Calculated properties

Q: What does PBEsol on rescaled r2SCAN geometries give for the bound Ar–vacancy pair, with the vacancy on the Al site, in trigonal Ni$_{2}$Al$_{3}$ in P-3m1 (lowest in energy of the symmetry-distinct Al sites) (remark: not checked against measurements; includes the vacancy's move to another kind of site)?
A: The log10 of the vacancies per host atom needed to trap half of the Ar (100 °C) is -45.7, the log10 of the vacancies per host atom needed to trap half of the Ar (400 °C) is -25.8 and the log10 of the vacancies per host atom needed to trap half of the Ar (800 °C) is -16.6.